| compound | symmetry | system | method | bulk modulus K [GPa] |
|---|---|---|---|---|
| Sc-Au-Ga compound ScAuGa | P-62m | - | SevenNet-0 (machine-learned potential) | 103 |
| Sc-Rh-Pt compound Sc3Rh2Pt | P4/mmm | - | r²SCAN | 150 |
| Cd2Zn4SeTe5 | P3m1 | - | PET-OMat-S (machine-learned potential) | 39 |
| RbMg4Bi3 | P4/mmm | - | PBEsol | 22 |
| V3GaC | Pm-3m | on the lattice of Ti3GaC | PET-OMat-S (machine-learned potential) | 124 |
| KYZnCl6 | P312 | - | PBEsol | 17 |
| MgNi2Ga | Fm-3m | on the lattice of MgPd2Ga | PBEsol | 58 |
| Mg3Ni3P4 (magnesium nickel phosphide) | P-43m | - | MACE-MPA-0 (machine-learned potential) | 93 |
| Ta2ReS6 | Cm | - | rVV10 | 56 |
| Y3Ga2PbGe (yttrium gallium lead germanide) | Cm | - | HSE06 | 71 |
| V-Al compound V3Al | Cmcm | - | HSE06 | 179 |
| Zr2CoPtCu2Sn2 | P-4m2 | - | HSE06 | 156 |